wurtzite AlN co-doped with Zn (8.33% of cation sites) and Zr (8.33% of cation sites), (0001) film at -3% biaxial strain, one quasi-random Al40Zn4Zr4N48 cell
functional: DFT (LDA)
remark: the same calculation in r2SCAN+rVV10 missed its lab check
square of the thickness-mode electromechanical coupling factor k$_{t}$: 4.7 %

wurtzite AlN co-doped with Zn (16.7% of cation sites) and Ti (16.7% of cation sites), (0001) film at -3% biaxial strain, one quasi-random Al32Zn8Ti8N48 cell
functional: DFT-PBEsol
remark: the same calculation in r2SCAN+rVV10 missed its lab check
square of the thickness-mode electromechanical coupling factor k$_{t}$: 2.2 %